Computed values

We ran PBEsol on rescaled r2SCAN geometries on Br at a vacancy trap on the Si sublattice of trimolybdenum silicide in Pm$\bar{3}$n, No. 223 (remark: not checked against measurements; the small cell strains the interstitial, raising its energy) and found that its log10 of the vacancies per host atom needed to trap half of the Br (100 °C) is -112.9, its log10 of the vacancies per host atom needed to trap half of the Br (400 °C) is -63.0 and its log10 of the vacancies per host atom needed to trap half of the Br (800 °C) is -39.8.